Simulation summary

Q: What does r2SCAN meta-GGA give for K<sub>2</sub>SiN<sub>2</sub> (No. 139)?
A: The ρ<sub>calc</sub> is 2.060 g/cm^3, the average nearest-neighbour interatomic distance is 2.081 Å and the average distance from Si to its 2 nearest neighbors is 1.604 Å.

Task: estimate the BEEF-vdW result for As2O2Se (I4/mmm).
Answer: lowest q = 0 optical phonon frequency ν<sub>opt</sub> (minus sign if imaginary) -213.5 cm⁻¹